Within DD-PBE0 on HSE06 geometries, a defect pair of the oxygen interstitial and a substitutional gold dopant (O_i–Au_Si) in elemental silicon (charge 0, spin 1/2, about Cs symmetry, nucleus: Si with 4 Si at 2.33 to 2.36 Å, 4.72 Å from the atom with the most spin, mean of 2 alike) (remark: the isotropic part lacks core polarization) is found to have an isotropic HFCC of ²⁹Si of -9.71 MHz and an axial spin-dipolar term b of the ²⁹Si A-tensor (A∥ = a_iso + 2b) of -2.45 MHz.